With harmonic transition-state theory on rev-vdW-DF2, we obtain for the reaction Mo((CH3)3CN)Cl2* → Mo((CH3)3CN)Cl* + Cl* on Mo(110) (remark: this method missed its lab check on barriers; no saddle, as the path falls straight to the products) a log10 of the backward rate constant in s⁻¹ (300 °C, per site at unit coverages) of 6.6.